Computed values

Crystal  System  Functional  Remark  Occupied Kohn–Sham level of H with respect to the conduction-band bottom at charge -1 [eV]
interstitial H in amorphous Sn-Zn oxide (Sn:Zn = 1:2)  mean over sites  HISS  a learned potential made the glass; leaves out levels buried in the valence band, so may be too shallow; some of its traps are shallow in r2SCAN, and may ionise in a larger cell  -2.80
H interstitial in amorphous In-Ga-Sn-Zn-O with atomic ratio In:Ga:Sn:Zn = 2:1:1:2  3 sites averaged, 2 Zn around the site  hybrid DFT (HSE06)  a learned potential made the glass; probably too shallow; leaves out levels buried in the valence band  -1.72
interstitial H in amorphous In-Ga-Mg oxide (In:Ga:Mg = 1:1:1)  mean over sites  hybrid DFT (HSE06)  a learned potential made the glass; probably too shallow; leaves out levels buried in the valence band, so may be too shallow  -2.42
interstitial H in amorphous In-Sn-O with an In/Sn atomic ratio of 5/1  mean of the values at the individual sites  HSE06 (relaxed in HSE06)  a learned potential made the glass; probably too shallow; leaves out levels buried in the valence band, so may be too shallow  -1.54